Simulation summary

At the r2SCAN level, As1 Cd1 In1 Te1 [Pmn21] shows a ΔHf of -0.5 eV/atom.
At the r²SCAN+rVV10 level, KIr2B2 [I4/mmm] shows a ΔHf of -0.3 eV/atom.
According to optB86b-vdW, Nb3 Se2 [I4/mmm] has a ΔHf of -0.6 eV/atom.
According to r2SCAN, O7 Te1 V2 [P21212] has a ΔHf of -2.0 eV/atom.